Simulation summary

* Cd4Po2SSe (No. 39): HSE06 E_f -0.57 eV/atom
* Ba2GaO6Sb (No. 225): mTASK average electron effective mass 0.20 m_e
* S2Zr (No. 186), +1% (0001) biaxial strain, out-of-plane dimension fixed: HSE06+D3 (remark: doubtful: differences from other cells or methods may come from unequal k-meshes, smearings or other settings) average electron effective mass 0.77 m_e
* KLuTe2 (No. 166): BEEF-vdW (remark: without LO-TO splitting) highest Γ-point phonon frequency 148 cm-1
* Ge2O8TiZr (No. 82), (001) in-plane biaxial strain of -1.2%: optB88-vdW (remark: doubtful) orientationally averaged effective hole mass (harmonic average) 1.620 m_e
* Li2NaO6Rh3 (No. 148): r2SCAN E_f -1.32 eV/atom
* CH4N2Se (No. 26): PET-OMat-S+D3(BJ) (machine-learned potential) mean atomic volume 11.5 Å3/atom
* C4H7BrINTe2 (No. 9), at a pressure of 9 GPa: r2SCAN mean atomic volume 12.1 Å3/atom
* Pb2MgNSb (P4/mmm): OFR2 mean atomic volume 22.5 Å3/atom
* F6HfLi2 (No. 162), at a pressure of 6 GPa: r2SCAN lowest optical-branch frequency at the BZ center (negative for an imaginary mode) 146.1 cm-1, orientationally averaged electronic relative permittivity εr,∞ 2.288, zero-frequency electronic refractive index (directional average) 1.512, signed birefringence (nε − nω) 0.004
* ZrRu2N (P4/nmm), on the lattice of ZrNb2N: HSE06 density of states N(E) averaged over approximately EF ± 0.2 eV 0.415 states/eV per atom, spin polarisation in the vicinity of the Fermi level 1.39 %, highest spin moment of any atom 1.006 μ_B
* PtTa (No. 221): WC density of states N(E) averaged over approximately EF ± 0.2 eV 1.345 states/eV per atom, avg. Fermi velocity vF 4.481 10⁵ m/s
* AlHfPd6 (No. 38): LDA (remark: doubtful: it includes the strain energy of another functional's geometry) energy difference ΔE with respect to the P4/mmm ordered configuration 10.44 meV atom⁻¹
* HfIn2Pt12Zr (No. 139), (110) in-plane biaxial strain of +4.5%: r2SCAN density of states N(E) averaged over approximately EF ± 0.4 eV 0.447 states/eV per atom, strain-induced change in total energy 44.38 meV atom⁻¹, direction-averaged in-plane stress σip (positive for tension) 9.125 GPa
* P4Si3 (No. 215), constrained to the Si3As4 lattice: PBEsol incompressibility 41 GPa
* Se8Sn3V (No. 164), (0001) in-plane biaxial strain of -2.25%: r²SCAN+D3(BJ) density of states N(E) averaged over approximately EF ± 0.4 eV 0.261 states/eV per atom, spin polarisation in the vicinity of the Fermi level 63.33 %, highest spin moment of any atom 1.515 μ_B
* Fe7RhSi4V4 (No. 215), constrained to the Mn4Fe7RhSi4 lattice: PBEsol density of states N(E) averaged over approximately EF ± 0.4 eV 0.961 states/eV per atom, spin polarisation in the vicinity of the Fermi level 50.63 %, highest spin moment of any atom 0.766 μ_B
* C6H2Ga2Cl2O4 (No. 2): HSE06+D3 calculated E_gap 2.22 eV
* In2Au2Sn3 (I4/mmm): r2SCAN mean atomic volume 23.7 Å3/atom
* HfSn3O8 (P422): HSE06 calculated smallest valence-to-conduction band gap at the same k-point 3.252 eV, median optical excitation energy 10.65 eV
* CrP4V3 (No. 6): HSE06 density of states N(E) averaged over approximately EF ± 0.2 eV 0.359 states/eV per atom
* NiPdSi2 (No. 11), at a pressure of 6 GPa: r2SCAN density of states N(E) averaged over approximately EF ± 0.2 eV 0.290 states/eV per atom
* CoIr2W (No. 38): HSE06 density of states N(E) averaged over approximately EF ± 0.2 eV 0.276 states/eV per atom, spin polarisation in the vicinity of the Fermi level 31.34 %, highest spin moment of any atom 2.014 μ_B
* CaSbAsO6 (P-31m), on the lattice of SrSbAsO6: OFR2 calculated smallest valence-to-conduction band gap at the same k-point 2.769 eV